First-principles data

r²SCAN ΔSCF gives Pb(Al) in sapphire (aluminum(III) oxide) (charge -1, atom: Al with 6 O at 1.90 to 1.92 Å, 3.0 Å from the defect) (remark: such values missed their lab check, which had only other elements) an EB(Al 2p) − EB(Al 2p, perfect crystal) of -0.63 eV, an initial-state Al 2p binding-energy shift with respect to the pristine crystal of -0.60 eV and a core-hole screening component of the aluminum 2p XPS chemical shift vs. the defect-free crystal of -0.03 eV.

r²SCAN+rVV10 gives the band of the rock of SiH2 bonded to two Si (mixed with the motion of the slab's own bonds; torsion of SiH2 bonded to Si; the lower in wavenumber of 2 such; one mode per cell) at the reacting site after the step Si2H6(g) → Si2H5* + H* (at the two atoms of one dimer (bare Si and bare Si)) on clean Si0.75Ge0.25(001)-2×1 (A_cell = 2.4 nm²) (remark: the product may have lower forms; less sure, as it couples to atoms that were held) a ν̃_harm of 343 1/cm and a harmonic vibrational frequency upon H-to-D isotopic substitution of 258 1/cm.

r²SCAN+rVV10 predicts that a single Au adatom at a densely packed step edge of Mo(110) (remark: this method missed its lab check on barriers; the slab's magnetism may be an artefact) has a hop barrier on the terrace at the top of the step of 0.222 eV, a step-edge diffusion barrier (hopping along the step's foot) of 0.275 eV, a descent saddle-point energy for the hop mechanism, relative to the upper-edge adsorption site of 0.302 eV and a ΔEES for the hopping mechanism, ETS(descent) − ETS(terrace) of 0.121 eV.

DFT (r2SCAN) gives As on Si's site next to interstitial H in α-quartz SiO2 in P3221 (charge 0, C1 symmetry, local vibrational mode: the 4th highest of 4, in a phonon gap) (remark: may lie within the host's longitudinal optical band) a KE(defect H)/KE(mode) of 0.27, a normalised kinetic energy distribution (KED) weight of the O atom contributing more to the mode out of 2 nearby of 0.17, a normalised kinetic energy distribution (KED) weight of the Si atom contributing more to the mode out of 2 nearby of 0.12, a squared amplitude of the normalised mass-weighted eigenvector on one O atom at a distance of 0.97 Å from the defect H of 0.11, a modal KE fraction (nearby O, lower value of 2) of 0.10 and a modal KE fraction (nearby Si, lower value of 2) of 0.06.

PBE0-D3(BJ)//ωB97X-D3(BJ) predicts that the reactant complex (RC) for the ligand-exchange reaction Al(CH3)2Cl + Al(C2H5)3 → Al(C2H5)(CH3)2 + Al(C2H5)2Cl in the gas phase (singlet state) (remark: not checked against measurements) has an enthalpy minus the summed enthalpies of the isolated reactants, all at 298 K of -98.6 kJ/mol.

DFT (r2SCAN) gives a Zn atom (bonded to 4 O; 3.32 Å from the defect) at an O vacancy holding two H (charge +2; as one H on metal and a hydroxyl; the missing O was bonded to 1 In, 1 Ga and 2 Zn; nearest metals Ga at 1.8 Å, Zn at 2.1 Å, In at 2.3 Å, Zn at 2.5 Å and Zn at 3.3 Å) in a-InGaZnO4 obtained at a quenching rate of 270 K ps⁻¹ (remark: such values missed their lab check; a learned potential made the glass) a ⁶⁷Zn C_Q of 22.5 MHz and a quadrupole asymmetry parameter η of 0.10.

DD-PBE0 predicts that Cl interstitial in an amorphous Ga-Zn mixed oxide (Ga:Zn = 1:5 by moles of metal) (site where the -1 charge state is a chloride anion, Cl coordinated to three Zn atoms at 2.37, 2.41 and 2.81 Å, EF at the conduction band edge, with respect to 1/2 Cl2) (remark: a learned potential made the glass; not checked against measurements; one site in one model) has an E^f (q = -1) of -1.75 eV.

HSE06 on r²SCAN geometries gives a Ga atom (bonded to 5 O; to 4 O without the defect; 3.03 Å from the defect) at an O vacancy holding two H (charge 0; as two H on metals; the missing O was bonded to 2 In, 1 Ga and 1 Zn; nearest metals In at 2.1 Å, In at 2.1 Å, Ga at 2.3 Å, Zn at 2.8 Å and Ga at 3.3 Å) in amorphous oxide with a metal composition of In:Ga:Zn = 3:1:2 (remark: such values missed their lab check; a learned potential made the glass; includes a lasting rearrangement of the glass) a ⁷¹Ga NMR quadrupolar coupling parameter C_Q of 23.2 MHz.

DFT (r2SCAN) gives interstitial Mo in monoclinic HfO2 in P21/c (net spin 0 μB at charge +6 and 1 μB at charge +5) (remark: an unsure charge correction; one charge would lose its carrier to a band; such values missed their lab check) an E_rel (q = +6, from the q = +5 geometry) of 0.74 eV, a Huang-Rhys parameter for charge state +6, from the relaxed geometry of charge state +5 of 18, an effective phonon energy at charge +6, +6/+5 configuration coordinate of 31 meV, an E_rel (q = +5, from the q = +6 geometry) of 0.83 eV, a Huang-Rhys parameter for charge state +5, from the relaxed geometry of charge state +6 of 20 and an effective phonon energy at charge +5, +6/+5 configuration coordinate of 33 meV.

r²SCAN+rVV10 gives a shorted FeCAP made of (001)-oriented Pca21 HfO2 and (111)-oriented, nitrogen-terminated ZrN electrodes (NaCl-type ZrN strained onto a film of 8 cation planes, sharp-interface monodomain model, polarization relative to the cubic CaF₂-type structure) (remark: not checked against measurements; the electrode is strained by up to 6.9%; an electrode reconstructed) a mid-film out-of-plane polarization as a fraction of the bulk value of 122 %.

r²SCAN+rVV10 predicts that Al(CH3)2Cl on mono-F-terminated Si(100)-2×1 (one F per dimer atom) (intact molecule, surface coverage 0.85 nm^-2) (remark: at best metastable, as a reacted form is lower in r2SCAN+rVV10) has an adsorption-induced deformation energy of the surface of 0.22 eV, an adsorbate deformation energy of 0.18 eV, an interaction term of the adsorption energy, with adsorbate and surface in their deformed geometries of -1.32 eV and a non-local dispersion part of the adsorption energy of -0.38 eV.

ωB97M-V/SMD//B3LYP-D4 with no outer waters predicts that CrO2(O2)(OH)⁻ (aq) (roughly trigonal bipyramidal, singlet, ligand bound by 2 O; ligand, in any protonation state: peroxide) has an IAO charge on Cr of 1.42 e, a partial charge of the coordinated O2 group in the intrinsic atomic orbital basis of -0.84 e, a mean IAO charge per oxido ligand of -0.57 e, an IAO partial charge of the OH ligand of -0.44 e and a q_IAO(most positive H) of 0.400 e.

LAK on r²SCAN geometries predicts that a Zn atom (bonded to 4 O; 3.66 Å from the defect) at an O vacancy holding one H (charge +1; as H on metal; the missing O was bonded to 1 In, 1 Ga and 1 Zn; nearest metals Zn at 1.8 Å, In at 2.2 Å, Ga at 2.7 Å, Zn at 3.3 Å and Zn at 3.7 Å) in amorphous oxide with a metal composition of In:Ga:Zn = 1:3:2 (remark: such values missed their lab check; a learned potential made the glass) has a ⁶⁷Zn C_Q of 19.2 MHz.

HSE06 on r²SCAN geometries gives an O atom (bonded to 4 Ga; 3.25 Å from the defect) at interstitial H (charge -1; as a hydroxyl; nearest metals Ga at 2.3 Å, Ga at 2.5 Å, Ga at 2.6 Å, Ga at 2.9 Å and Ga at 3.2 Å) in amorphous form of Ga2O3 (remark: such values missed their lab check; a learned potential made the glass; metals trap two of the electrons, and in HSE06 such forms are almost never as stable as charge +1; includes a lasting rearrangement of the glass) an electric quadrupole coupling constant C_Q of the O-17 nucleus of -1.99 MHz.

rev-vdW-DF2 gives an ordered monolayer of the amine C6H7N (R-NH2 → RNH2*, R = phenyl) on pristine (110) facet of W (remark: not checked against measurements; a small difference, which magnifies errors) a grafting energy per additional molecule between grafting densities of 3.54 and 4.04 nm⁻² (negative = favourable) of -1.7 eV and a grafting energy per additional molecule between grafting densities of 4.04 and 4.72 nm⁻² (negative = favourable) of 0.7 eV.

B2GP-PLYP-D3(BJ)//ωB97X-D3(BJ) gives the gas-phase dissociative ionization e⁻ + RuCpCl(CO)2 → RuCl(CO)2 + Cp⁺ + 2 e⁻ (remark: not checked against measurements) a 0 K thermochemical threshold energy of 11.95 eV.

DFT (PBEsol) gives wurtzite Al0.67Sc0.33N with 12.5% Be on the cation sublattice compensated by V_N on 4.17% of N sites (0 GPa, Al26Sc16Be6N46 quasirandom supercell, single configuration) a static dielectric constant perpendicular to c at fixed strain of 10.41 and an εzz (static, z ∥ c) at constant strain of 16.61.

harmonic transition-state theory on r²SCAN+rVV10//rev-vdW-DF2 predicts that the dissociation of adsorbed CH3C(CH2)N into adsorbed CH3C(CH)N and H on Ni(111) (remark: the same calculation in rev-vdW-DF2 missed its lab check on barriers) has a log10 of the forward rate coefficient in s⁻¹ at 200 °C of 9.7, a log10 of the forward rate coefficient in s⁻¹ at 300 °C of 10.3, a log10 of the forward rate coefficient in s⁻¹ at 400 °C of 10.8 and a base-10 logarithm of the per-site reverse rate constant in s⁻¹ at 300 °C and unit coverages of 8.6.

hybrid DFT (HSE06) predicts that interstitial Na in ferroelectric LiNbO3 in R3c (with the pure elements as reservoirs) (remark: a lower state may be missing; the guest may have taken a host atom's site; not checked against measurements) has an E_form (EF at midgap) of -1.49 eV, a q minimizing the formation energy E_f(q) at EF = Eg/2 above the VBM of 1 e and a defect formation energy at the valence band maximum (q = +1) of -4.10 eV.

rev-vdW-DF2 gives the CH2/Ru(10-15) adsorption system a shortest C–Ru bond length between adsorbate and surface of 2.07 Å, a shortest H–Ru bond length between adsorbate and surface of 1.94 Å and a longest intra-adsorbate C-H bond length of 1.18 Å.

r²SCAN+rVV10 gives pyridine adsorbed on β-Si3N4(0001) with 6.0 F and 6.0 NH per nm² (intact molecule, surface coverage 0.67 nm^-2) a nearest nonbonded approach of adsorbate H to surface F of 2.29 Å.

LAK on r²SCAN geometries predicts that a Zn atom (bonded to 4 O; to 5 O without the defect; 3.29 Å from the defect) at interstitial H (charge -1; as a hydroxyl; nearest metals Ga at 2.4 Å, Ga at 2.6 Å, Zn at 2.6 Å, In at 2.7 Å and In at 2.8 Å) in amorphous oxide with a metal composition of In:Ga:Zn = 5:1:3 (remark: such values missed their lab check; a learned potential made the glass; it may ionize in a larger cell; metals trap two of the electrons, and in HSE06 such forms are almost never as stable as charge +1; includes a lasting rearrangement of the glass) has a ⁶⁷Zn C_Q of -15.4 MHz.

r²SCAN+rVV10//rev-vdW-DF2 predicts that SiFI2(ads) → SiFI(ads) + I(ads) on Si-terminated CoSi2(111) (remark: not checked against measurements) has a reaction energy E_rxn, non-interacting separate adsorbates of -0.50 eV.

DFT (r2SCAN) gives Ru(Al) in aluminium nitride (spin state with total moment 0 μB for defect charge +1 and 1 μB for defect charge 0) (remark: such values missed their lab check) an E_rel (q = +1, from the q = 0 geometry) of 0.72 eV, a Huang-Rhys parameter for charge state +1, from the relaxed geometry of charge state 0 of 11, an effective phonon energy at charge +1, +1/0 configuration coordinate of 56 meV, an E_rel (q = 0, from the q = +1 geometry) of 0.73 eV, a Huang-Rhys parameter for charge state 0, from the relaxed geometry of charge state +1 of 11 and an effective phonon energy at charge 0, +1/0 configuration coordinate of 55 meV.